Calculated properties

* amorphous-phase InGaZnO4, Ga atom (bonded to 4 O at 1.83 to 1.93 Å), defect-free, melt-quenched sample 7: r2SCAN (remark: such values missed their lab check; a learned potential made the glass; the sign means little, as η is near 1) quadrupole coupling C_Q of ⁷¹Ga 21.5 MHz, field-gradient asymmetry η 0.94
* In-Ga-O in the amorphous phase (In:Ga at. ratio 1:5), Ga atom (bonded to 5 O; to 6 O without the defect; 2.30 Å from the defect) at an O vacancy (charge 0; the missing O was bonded to 3 Ga; nearest metals Ga at 1.4 Å, Ga at 1.5 Å, Ga at 2.3 Å, Ga at 2.7 Å and Ga at 3.4 Å): HSE06 on r2SCAN geometries (remark: such values missed their lab check; a learned potential made the glass; includes a lasting rearrangement of the glass) quadrupole coupling C_Q of ⁷¹Ga -18.8 MHz
* amorphous Ga2O3, Ga atom (bonded to 4 O; 3.55 Å from the defect) at interstitial H (charge -1; as a hydroxyl; nearest metals Ga at 2.5 Å, Ga at 2.5 Å, Ga at 2.6 Å, Ga at 2.7 Å and Ga at 2.7 Å): HSE06 on r2SCAN geometries (remark: such values missed their lab check; a learned potential made the glass; metals trap two of the electrons, and in HSE06 such forms are almost never as stable as charge +1; includes a lasting rearrangement of the glass) quadrupole coupling C_Q of ⁷¹Ga 11.9 MHz
* a-InGaZnO (In:Ga:Zn = 2:2:1), Ga atom (bonded to 4 O; 3.94 Å from the defect) at interstitial H (charge -1; as a hydroxyl; nearest metals Zn at 2.5 Å, In at 2.6 Å, In at 2.6 Å, Zn at 2.9 Å and Ga at 3.0 Å): LAK on r2SCAN geometries (remark: such values missed their lab check; a learned potential made the glass; metals trap two of the electrons, and in HSE06 such forms are almost never as stable as charge +1; includes a lasting rearrangement of the glass) quadrupole coupling C_Q of ⁷¹Ga -17.9 MHz
* Ga-Zn-O in the amorphous phase (Ga:Zn at. ratio 1:2), Ga atom (bonded to 4 O; 3.78 Å from the defect) at an O vacancy holding two H (charge +2; as one H on metal and a hydroxyl; the missing O was bonded to 2 Ga and 1 Zn; nearest metals Ga at 1.8 Å, Ga at 1.9 Å, Zn at 2.3 Å, Zn at 2.7 Å and Zn at 3.6 Å): HSE06 on r2SCAN geometries (remark: such values missed their lab check; a learned potential made the glass; the sign means little, as η is near 1) quadrupole coupling C_Q of ⁷¹Ga 14.4 MHz
* a-InGaZnO (In:Ga:Zn = 2:1:1), Ga atom (bonded to 4 O; 3.99 Å from the defect) at an O vacancy holding one H (charge +1; as H on metal; the missing O was bonded to 2 In and 1 Ga; nearest metals In at 2.1 Å, In at 2.1 Å, Ga at 2.8 Å, Zn at 3.7 Å and Ga at 3.9 Å): r2SCAN (remark: such values missed their lab check; a learned potential made the glass; includes a lasting rearrangement of the glass) quadrupole coupling C_Q of ⁷¹Ga 23.8 MHz, field-gradient asymmetry η 0.65
* In-Ga-O in the amorphous phase (In:Ga at. ratio 1:1), Ga atom (bonded to 5 O at 1.85 to 2.14 Å), defect-free, melt-quenched sample 4: HSE06 on r2SCAN geometries (remark: such values missed their lab check; a learned potential made the glass) quadrupole coupling C_Q of ⁷¹Ga -15.3 MHz